Task: estimate the transition-state theory on rev-vdW-DF2//r2SCAN+rVV10 result for the reaction [C5H13O2Si]* + Ru(tmm)(CO)3 → [C5H13O2Si]Ru(tmm)(CO)2* + CO (Ru(tmm)(CO)3 = tricarbonyl(trimethylenemethane)ruthenium) at a full inhibitor layer of trimethoxy(propyl)silane (bound by Si(nPr)(OMe)3 + H* → SiC5H13O2* + CH4O; 1.6 per nm²), less one molecule per cell, on amorphous Ta2O5 with 4.7 OH per nm² (1.27 nm² cell, gas at 10 Pa) (remark: not checked against measurements; an unconfirmed saddle; one patch of a glass that a learned potential made; the slab has a lower form; with estimated vibrations).
Answer: lg(k/s⁻¹) for the reaction starting from the adsorbed state, 250 °C -5.6